{"compound": "SnBi8Si7O28", "space_group": "Cm", "method": "r2SCANh", "theoretical E_gap [eV]": 3.18}
{"compound": "Ti2ZrO6", "space_group": "C2/m", "method": "evGW0", "theoretical E_gap [eV]": 5.38}